DFT results

When a (11-20) slab of ordered Sc0.25In0.5Ga0.25N (space group R-3m, #166) (6.4-Å-thick slab) is calculated with r2SCAN (remark: doubtful: it includes the strain energy of another functional's geometry), the surface energy is 1.86 J/m^2. When the neutral V_O defect (site 4 of 4) in Ba3HfPb2O9 (space group P4/mmm, #123) (30-atom simulation cell, with respect to the elemental phases) is calculated with SevenNet-0 (machine-learned potential), the formation energy E_f is 2.85 eV. When Ba2Pb2Zr3NbO12 (space group I4mm) is calculated with PBE (remark: doubtful: it includes the strain energy of another functional's geometry), the mixing energy relative to BaPbNb2O6 and BaPbZr2O6 in the P4/mmm structure is 17.18 meV per atom. We ran r²SCAN+rVV10 on TaVO5 (space group P21/m) and found that its formation energy from the elements is -2.78 eV/atom. We ran rVV10 on a freestanding sheet of ordered W0.5Mo0.5Te2 (space group Pmn21, #31) (1L nanosheet) and found that its electronic DOS in a window of about ±0.2 eV centered on the Fermi energy is 0.197 states/eV per atom. When the (001) surface of Ni2Cu3 (space group Immm) (18.6 Å film) is calculated with PBEsol, the calculated band gap is 0.00 eV. We ran revPBE on ordered Na0.5Li0.5TaO3 (space group R3, #146) and found that its hole conductivity effective mass (directional harmonic mean) is 2.574 m_e. We ran LDA on disodium triselenide (space group Cmc21, #36) and found that its formation energy from the elements is -0.65 eV/atom. We ran PBEsol on TiGeSi (space group C2/c, #15) and found that its unit-cell edge length a is 4.879 Å, its b lattice parameter is 8.362 Å, its lattice parameter c is 4.952 Å, its density is 5.606 g/cm^3, its nearest-neighbor distance averaged over all atoms is 2.565 Å and its β angle of the conventional unit cell is 119.4 °. We ran PBEsol on the neutral Zr_i defect in t-zirconium(IV) oxide (48 atoms/cell) and found that its largest host-atom relaxation distance is 0.166 Å. When a (001) film of SiO2 (about 9 Å thick, with Se for the outermost O) is calculated with PBE, the ionization potential (IP) is 6.46 eV. When LiSiNO (space group Pca21) is calculated with WC, the calculated Eg (direct) is 5.577 eV. We ran LDA on a (010) slab of Ba2Sn (space group Pnma, #62) (11.4-Å-thick slab) and found that its ionization potential (IP) is 2.66 eV. We ran PBE on a (110)-cut slab of columbium (with a thickness of about 12 Å) and found that its electronic DOS in a window of about ±0.2 eV centered on the Fermi energy is 1.429 states/eV per atom. We ran LDA on the (110) surface of AuSn4 (space group Ccce) (8.5 Å film) and found that its surface energy is 0.60 J/m^2. When a sheet of BN is calculated with r2SCAN, the average in-plane Young's modulus Y2D is 290.7 N/m.